Calculated properties

crystal	space group	case	functional	remark	result
monoclinic HfO2	-	Zr incorporated on the Hf sublattice next to the H interstitial	r²SCAN	-	metastable donor level (+1/0) above E_v 4.34 eV; metastable acceptor level (0/−1) above E_v 2.07 eV
bixbyite In2O3	Ia-3, No. 206	S incorporated on the O sublattice	r²SCAN	the host may rearrange around S_O(+4); S_O(+4) may not be converged	metastable transition level (+4/+3) above E_v 0.52 eV
monoclinic ZrO2	P21/c	Ca on Zr's site next to Nb on Zr's site	HSE06	the host may rearrange around Ca_Zr–Nb_Zr(+1)	metastable donor level (+1/0) above E_v 1.43 eV; metastable donor level (+1/0) below E_c 3.78 eV
hafnium zirconium oxide (HfZrO4)	Pc, No. 7	La incorporated on the Zr sublattice next to Mg incorporated on the Hf sublattice, ordered arrangement of the alloy atoms	r²SCAN	-	metastable triple acceptor level (−2/−3) above E_v 0.74 eV
β-Si3N4	P6_3/m, No. 176	C incorporated on the Si sublattice next to C incorporated on the Si sublattice	r²SCAN	C_Si–C_Si(-4) may not be converged	metastable transition level (−3/−4) above E_v 3.10 eV
α-quartz SiO2	-	As incorporated on the Si sublattice next to a vacant Si site	HSE06	As_Si–v_Si(-1) has rearranged away from the named sites; the host may rearrange around As_Si–v_Si(-1)	metastable double acceptor level (−1/−2) above E_v 5.26 eV; metastable double acceptor level (−1/−2) below E_c 2.52 eV
β-Ga2O3	C2/m, No. 12	Al incorporated on the Ga sublattice next to interstitial O	r²SCAN	-	metastable acceptor level (0/−1) above E_v 2.47 eV; metastable double acceptor level (−1/−2) above E_v 2.15 eV
C	Fd-3m	P on C's site next to Si on C's site	HSE06	-	metastable donor level (+1/0) above E_v 4.71 eV; metastable donor level (+1/0) below E_c 0.59 eV; metastable acceptor level (0/−1) above E_v 4.57 eV; metastable acceptor level (0/−1) below E_c 0.73 eV